First-principles data

Formula	System	Functional	Bader atomic charge q(Cu) in the electronic ground state [e]	Bader atomic charge q(Cu) in the core-hole final state, hole charge counted [e]
bare Cu(110) slab	surface Cu atom (bonded to 12 Cu; 2.5 Å below the surface's top heavy atom; one of 12 alike)	r2SCAN on r2SCAN+rVV10 geometries	0.02	0.55